Calculated properties

[Ta(C₂H₄O₂)(OH)₄]⁻(aq), distorted octahedral, singlet, ligand bound by 2 alcohol O; ligand, in any protonation state: ethylene glycol by ωB97M-V/SMD//B3LYP-D4 with no outer waters -> lowest Wiberg bond order from Ta to the ligand's alcohol O 0.74, highest Wiberg bond order from Ta to the ligand's alcohol O 0.75, lowest Ta–hydroxide bond order (Wiberg) 0.70, largest Wiberg index between tantalum and any coordinated OH⁻ 0.77